We ran r²SCAN+rVV10 on Tl2NbBr6 in P21/c and found that its site-projected magnetic moment of Nb is 0.68 μ_B.
We ran r²SCAN+rVV10 on RbCdRuCl6 in C2 and found that its site-projected magnetic moment of Ru is 0.73 μ_B.
When Na3NpCl6 in R-3 is calculated with r²SCAN+rVV10, the site-projected magnetic moment of Np is 3.69 μ_B.
When Y4AuC2Bi in P-6m2 is calculated with r²SCAN, the site-projected magnetic moment of Au is 0.05 μ_B.
We ran r²SCAN on Gd2AuAl6Si4 in R-3m and found that its site-projected magnetic moment of Gd is 7.08 μ_B.
When Li4MnV3(PO4)4 in Pm is calculated with r²SCAN+U, the site-projected magnetic moment of Mn is 4.24 μ_B.
We ran r²SCAN on Ce2YSc3P6 in C2/m and found that its site-projected magnetic moment of Ce is 0.73 μ_B.
We ran r²SCAN+rVV10 on Sr2US4 in Pbam and found that its site-projected magnetic moment of U is 1.90 μ_B.
We ran r²SCAN on Y2CoIrB2N2 in P-4m2 and found that its site-projected magnetic moment of Co is 0.28 μ_B.
When KBe2NpBr8 in R-3 is calculated with r²SCAN+rVV10, the site-projected magnetic moment of Np is 3.77 μ_B.
We ran r²SCAN+U on SrPu(PO4)2 in C2/m and found that its site-projected magnetic moment of Pu is 3.55 μ_B.
When NaPdNp2S4 in Cmcm is calculated with r²SCAN, the site-projected magnetic moment of Pd is -0.16 μ_B and the site-projected magnetic moment of Np is 3.37 μ_B.
We ran r²SCAN+rVV10 on Tl4MnSc3Se8 in R-3m and found that its site-projected magnetic moment of Mn is 4.18 μ_B.
We ran r²SCAN+U on NaSrTiF6 in P2_12_12_1 and found that its site-projected magnetic moment of Ti is 0.71 μ_B.
When TaFe4Ag in F-43m is calculated with r²SCAN, the site-projected magnetic moment of Ta is -0.88 μ_B and the site-projected magnetic moment of Fe is 2.56 μ_B.
We ran r²SCAN+U on Sr7CaCoFe7O24 in R3m and found that its site-projected magnetic moment of Co is 1.81 μ_B.